DFT results

DFT (r2SCAN) run on rhombohedral InGaZnO4 (R3m) with F substituting for 6.25% of the O (3.1×10²¹ dopants per cm³), crystal with Ga and Zn in separate layers, periodic array of neutral dopants, site beside 1 Ga and 3 Zn, at the undoped r2SCAN lattice, site symmetry 3m (remark: not checked against measurements; another form is close in energy, and other methods may prefer it) finished: lattice strain along c if the cell were freed = 1.164 %, lattice strain perpendicular to c if the cell were freed = 0.442 %, linear lattice strain per dopant density = 2.23 Å³, calculated change in the band gap from the dopants' lattice strain alone = -0.091 eV
DFT (r2SCAN) run on hexagonal SiC (4H, P6₃mc) containing 3.8×10²⁰ P atoms/cm³ in place of 0.781% of the Si atoms, periodic array of neutral dopants, site beside 4 C (quasi-cubic), at the undoped r2SCAN lattice, site symmetry 3m (remark: not checked against measurements; another form is close in energy, and other methods may prefer it) finished: lattice strain along c if the cell were freed = -0.025 %, lattice strain perpendicular to c if the cell were freed = -0.024 %, linear lattice strain per dopant density = -0.65 Å³, calculated change in the band gap from the dopants' lattice strain alone = 0.000 eV
DFT (r2SCAN) run on P63mc 4H-SiC with 2.08% As occupancy of the C sublattice (1.0×10²¹ cm⁻³), periodic array of neutral dopants, site beside 4 Si (hexagonal), at the undoped r2SCAN lattice, site symmetry 3m (remark: not checked against measurements; another form is close in energy, and other methods may prefer it) finished: lattice strain along c if the cell were freed = 0.538 %, lattice strain perpendicular to c if the cell were freed = 0.513 %, linear lattice strain per dopant density = 5.17 Å³, calculated change in the band gap from the dopants' lattice strain alone = 0.000 eV
DFT (r2SCAN) run on 4H-SiC (P63mc) with Al on 2.78% of the Si sites (1.3×10²¹ cm⁻³), periodic array of neutral dopants, site beside 4 C (hexagonal), at the undoped r2SCAN lattice, site symmetry 3m (remark: not checked against measurements; another form is close in energy, and other methods may prefer it) finished: lattice strain along c if the cell were freed = 0.227 %, lattice strain perpendicular to c if the cell were freed = 0.121 %, linear lattice strain per dopant density = 1.16 Å³, calculated change in the band gap from the dopants' lattice strain alone = -0.005 eV